First-principles data

Al0.77Si0.23O1.17N0.29 glass | r2SCAN meta-GGA (remark: a learned potential made the glass) | static relative permittivity 8.27
Ta2O5-BaO-Nb2O5 glass (molar ratio 44.7:48.5:6.8) | r²SCAN with HSE06's shift (remark: a learned potential made the glass) | computed Eg (Tauc) 4.89 eV | index of refraction at 633 nm 1.937
Si0.57La0.32Y0.11O1.32N0.31 glass | r2SCAN meta-GGA (remark: a learned potential made the glass) | static relative permittivity 13.1
Bi2O3-WO3 glass (molar ratio 50.4:49.6) | r²SCAN with HSE06's shift (remark: a learned potential made the glass) | computed Eg (Tauc) 3.49 eV | index of refraction at 633 nm 2.139
C5N18Si77 glass (2.630 g/cc) | r²SCAN+rVV10 (remark: a learned potential made the glass) | E-modulus 149 GPa | average coordination number 3.83 | average bond length d_avg 2.137 Å | energy of formation from the elements -0.0842 eV per atom | hydrostatic pressure P 1.4 GPa
Si0.61Ba0.39O1.05N0.37 glass | r²SCAN+rVV10 (remark: a learned potential made the glass) | density ρ 4.060 g/cc | E-modulus 65.4 GPa | mean cationic coordination number ⟨CN⟩ 5.42 | average bond length d_avg 2.315 Å | energy of formation from the elements -2.64 eV per atom
SiO2-B2O3-Li2O glass (molar ratio 88.3:6.1:5.6) | r2SCAN meta-GGA (remark: a learned potential made the glass) | static relative permittivity 4.05
Ta2O5-SiO2 glass (molar ratio 36.1:63.9) | r²SCAN+rVV10 (remark: a learned potential made the glass) | density ρ 4.984 g/cc | E-modulus 70.2 GPa | mean cationic coordination number ⟨CN⟩ 4.73 | average bond length d_avg 1.811 Å | energy of formation from the elements -2.99 eV per atom
Al2O3-La2O3 glass (40 mol% La2O3, balance Al2O3) | r2SCAN meta-GGA (remark: a learned potential made the glass) | static relative permittivity 14.1
Hf0.73Zr0.27O1.74N0.17 glass | r²SCAN+rVV10 (remark: a learned potential made the glass) | density ρ 8.660 g/cc | E-modulus 163 GPa | mean cationic coordination number ⟨CN⟩ 6.44 | average bond length d_avg 2.122 Å | energy of formation from the elements -3.52 eV per atom
SiO2-BaO-Al2O3 glass (molar ratio 59.9:33.2:7) | r²SCAN+rVV10 (remark: a learned potential made the glass) | density ρ 3.556 g/cc | E-modulus 52.5 GPa | mean cationic coordination number ⟨CN⟩ 5.03 | average bond length d_avg 2.169 Å | energy of formation from the elements -3.15 eV per atom
HfO2-Al2O3-TiO2 glass (molar ratio 47.6:22:30.5) | r²SCAN with HSE06's shift (remark: a learned potential made the glass) | computed Eg (Tauc) 4.23 eV | index of refraction at 633 nm 2.072
amorphous C80Si13N7 at 2.129 g/cm³ | r²SCAN+rVV10 (remark: a learned potential made the glass) | E-modulus 200 GPa | average coordination number 3.15 | average bond length d_avg 1.570 Å | energy of formation from the elements 0.412 eV per atom | hydrostatic pressure P -3.2 GPa
Te49Si29Sb22 glass | r²SCAN with HSE06's shift (remark: a learned potential made the glass) | index of refraction at 1550 nm 3.768
Al2O3-B2O3-CaO glass (molar ratio 42.1:23.1:34.7) | r²SCAN with HSE06's shift (remark: a learned potential made the glass) | computed Eg (Tauc) 6.24 eV | index of refraction at 633 nm 1.622
amorphous Si41Ge27B16P16 oxide | r²SCAN+rVV10 (remark: a learned potential made the glass) | density ρ 2.708 g/cc | E-modulus 57.3 GPa | mean cationic coordination number ⟨CN⟩ 3.94 | average bond length d_avg 1.614 Å | energy of formation from the elements -2.44 eV per atom
Al2O3-SiO2 glass (molar ratio 58.7:41.3) | HSE06 hybrid DFT (remark: a learned potential made the glass) | computed Eg including tail states 5.34 eV
As33Se30Sb21Ga16 glass | r²SCAN with HSE06's shift (remark: a learned potential made the glass) | index of refraction at 1550 nm 4.083
Al2O3-SiO2 glass (molar ratio 36.1:63.9) | r²SCAN+rVV10 (remark: a learned potential made the glass) | density ρ 2.658 g/cc | E-modulus 96.4 GPa | mean cationic coordination number ⟨CN⟩ 4.19 | average bond length d_avg 1.719 Å | energy of formation from the elements -3.05 eV per atom
glassy Co42B27Fe16Nb15 | r2SCAN meta-GGA (remark: a learned potential made the glass) | density ρ 7.962 g/cc | average coordination number 11.9 | average bond length d_avg 2.456 Å | energy of formation from the elements -0.0847 eV per atom
La2O3-Ta2O5-MgO-HfO2 glass (molar ratio 44.4:26.5:15.4:13.7) | r²SCAN+rVV10 (remark: a learned potential made the glass) | density ρ 7.047 g/cc | E-modulus 92.6 GPa | mean cationic coordination number ⟨CN⟩ 6.47 | average bond length d_avg 2.296 Å | energy of formation from the elements -3.51 eV per atom
amorphous Hf83Ba12Ta5 oxide | r²SCAN+rVV10 (remark: a learned potential made the glass) | density ρ 8.729 g/cc | E-modulus 125 GPa | mean cationic coordination number ⟨CN⟩ 6.58 | average bond length d_avg 2.214 Å | energy of formation from the elements -3.66 eV per atom
glassy W50Y50 | r2SCAN meta-GGA (remark: a learned potential made the glass) | density ρ 9.442 g/cc | average coordination number 12.2 | average bond length d_avg 3.213 Å | energy of formation from the elements 0.391 eV per atom
Si0.66Zr0.19La0.15O1.5N0.29 glass | r2SCAN meta-GGA (remark: a learned potential made the glass) | static relative permittivity 10.6